Simulation summary

Pm-3m ScAl3(110) on Pmc21 AlInN2(100) [wurtzite (11-20)] by r²SCAN+rVV10 (remark: this method failed a lab check: work of separation) -> interface separation energy 2.52 J/m^2
P21/c molybdenum dioxide (10-1) deposited on Fm-3m lead selenide (110) by r²SCAN+rVV10 (remark: this method failed a lab check: work of separation) -> interface separation energy 0.60 J/m^2
P6/mmm NdGa2(10-11) deposited on Immm Sr2PdO3(001) by r²SCAN+rVV10 (remark: this method failed a lab check: work of separation) -> interface separation energy 1.09 J/m^2
Cmcm yttrium monosilicide (001) deposited on C2/c Pd5B2(100) by r²SCAN+rVV10 -> interface separation energy 3.20 J/m^2, shortest distance across the interface 2.30 angstrom, work function difference (YSi minus Pd5B2) -1.25 eV
P63/mmc lanthanum fluoride selenide (10-10) deposited on F-43m zinc selenide (110) by r²SCAN+rVV10 -> interface separation energy 0.36 J/m^2, shortest distance across the interface 1.95 angstrom, interface dipole potential step ΔV -0.65 eV
anti-rutile-type dititanium nitride (110)/lead(111) interface by r²SCAN+rVV10 -> work of interfacial separation per unit area 2.28 J/m^2, work of adhesion Wad (at most 2γ_metal) 0.93 J/m^2, wetting angle θ 0 degrees, interfacial spacing d 1.84 angstrom
P-3m1 platinum ditelluride (0001) deposited on Fm-3m cadmium oxide (100) by r²SCAN+rVV10 (remark: this method failed a lab check: work of separation) -> interface separation energy 0.61 J/m^2
P42/mnm IrO2(100) on R-3m RbLaSe2(10-14) by r²SCAN+rVV10 (remark: this method failed a lab check: work of separation) -> interface separation energy 1.49 J/m^2
P-3m1 BaMg2As2(0001) deposited on F-43m gallium arsenide (110) by r²SCAN+rVV10 -> interface separation energy 0.73 J/m^2, shortest distance across the interface 2.52 angstrom, interface dipole potential step ΔV -1.25 eV
Pmmn Cu3Sn(021) on Pnma Sb2Se3(100) by r²SCAN+rVV10 (remark: this method failed a lab check: work of separation) -> interface separation energy 0.66 J/m^2
Pmc21 ScAlN2(010) [wurtzite (10-10)] deposited on I4/mmm Ba2ZrS4(001) by r²SCAN+rVV10 -> interface separation energy 1.65 J/m^2, shortest distance across the interface 2.58 angstrom, interface dipole potential step ΔV 0.36 eV
Fm-3m strontium sulfide (100) deposited on R-3m Ba3As2O8(0001) by r²SCAN+rVV10 -> interface separation energy 0.39 J/m^2, shortest distance across the interface 2.75 angstrom, interface dipole potential step ΔV 1.40 eV
sinoite-type disilicon dinitride oxide (010)/platinum(001) interface by r²SCAN+rVV10 (remark: this method failed its lab check) -> work of interfacial separation per unit area 2.37 J/m^2, work of adhesion Wad (at most 2γ_metal) 2.37 J/m^2, wetting angle θ 93 degrees
Pnma PdGe(101) on P-4m2 HgCdTe2(100) [zincblende (110)] by r²SCAN+rVV10 (remark: this method failed a lab check: work of separation) -> interface separation energy 0.96 J/m^2
P63/mmc strontium(0001) deposited on P42/nmc hafnium oxide (101) by r²SCAN+rVV10 (remark: this method failed a lab check: work of separation) -> interface separation energy 0.91 J/m^2
P-4m2 Si3Ge(112) [diamond structure (110)] deposited on Pbca zinc monoarsenide (010) by r²SCAN+rVV10 -> interface separation energy 1.97 J/m^2, shortest distance across the interface 2.34 angstrom, interface dipole potential step ΔV 0.48 eV
Fm-3m lanthanum phosphide (100) deposited on F-43m cadmium selenide (100) by r²SCAN+rVV10 -> interface separation energy 0.97 J/m^2, shortest distance across the interface 2.58 angstrom, interface dipole potential step ΔV -0.89 eV
hafnium oxide (210) (polar orthorhombic hafnia type)/CuPd(110) interface by r²SCAN+rVV10 (remark: this method failed a lab check: a work of adhesion's change between two substrates) -> work of interfacial separation per unit area 1.42 J/m^2, work of adhesion Wad (at most 2γ_metal) 1.42 J/m^2, wetting angle θ 106 degrees
R-3m bismuth selenide (0001) deposited on I4/mmm Ba2HfS4(001) by r²SCAN+rVV10 -> interface separation energy 0.35 J/m^2, shortest distance across the interface 3.40 angstrom, interface dipole potential step ΔV 0.42 eV
rock salt-type zirconium nitride (001)/osmium(0001) interface by r²SCAN+rVV10 -> work of interfacial separation per unit area 3.38 J/m^2, work of adhesion Wad (at most 2γ_metal) 3.38 J/m^2, wetting angle θ 94 degrees, interfacial spacing d 2.51 angstrom
P63/mmc Ti2AlC(0001) deposited on Fdd2 Sr3P4(010) by r²SCAN+rVV10 (remark: this method failed a lab check: work of separation) -> interface separation energy 2.96 J/m^2
P-4m2 HgCdTe2(112) [zincblende (110)] deposited on I-42d silver indium telluride (110), coincidence cell 3 by r²SCAN+rVV10 -> interface separation work (W_sep) 0.68 J/m^2, minimum film–substrate interatomic distance 2.76 angstrom, interfacial dipole shift -0.12 eV
Cmcm vanadium monoboride (010) deposited on Pnma lanthanum yttrium oxide (001) by r²SCAN+rVV10 (remark: this method failed a lab check: work of separation) -> interface separation energy 2.40 J/m^2
I4/mmm titanium trialuminide (101) deposited on P63mc zinc sulfide (10-10) [4H polytype] by r²SCAN+rVV10 (remark: this method failed a lab check: work of separation) -> interface separation energy 1.63 J/m^2
R-3m Bi3Se4(0001) deposited on Fm-3m hafnium oxide (111) by r²SCAN+rVV10 (remark: this method failed a lab check: work of separation) -> interface separation energy 0.30 J/m^2
Cmcm zirconium disilicide (021) deposited on Pnma platinum silicide (101) by r²SCAN+rVV10 -> interface separation energy 2.89 J/m^2, shortest distance across the interface 2.40 angstrom, work function difference (ZrSi2 minus PtSi) -0.25 eV
caesium chloride-type ruthenium monosilicide (110)/nickel(001) interface by r²SCAN+rVV10 (remark: this method failed its lab check) -> work of interfacial separation per unit area 4.46 J/m^2, work of adhesion Wad (at most 2γ_metal) 4.46 J/m^2, wetting angle θ 58 degrees
P63/mmc InGaO3(0001) deposited on Pnma lanthanum indate (110) by r²SCAN+rVV10 -> interface separation energy 2.31 J/m^2, shortest distance across the interface 1.80 angstrom, interface dipole potential step ΔV -0.33 eV
P63/mmc CaIn2P2(0001) deposited on Cmc21 dicesium trisulfide (110) by r²SCAN+rVV10 -> interface separation energy 0.61 J/m^2, shortest distance across the interface 2.58 angstrom, interface dipole potential step ΔV 1.72 eV
Pm-3m LuPd(111) deposited on P4/mbm yttrium tetraboride (100) by r²SCAN+rVV10 -> interface separation energy 3.06 J/m^2, shortest distance across the interface 2.18 angstrom, work function difference (LuPd minus YB4) -1.04 eV
Pm-3m nickel monoaluminide (110) deposited on P4/nmm bismuth oxyfluoride (001) by r²SCAN+rVV10 (remark: this method failed a lab check: work of separation) -> interface separation energy 0.71 J/m^2
Fm-3m LaMg3(110) on P42/mnm IrO2(100) by r²SCAN+rVV10 -> interface separation energy 4.65 J/m^2, shortest distance across the interface 1.95 angstrom, work function difference (LaMg3 minus IrO2) -2.65 eV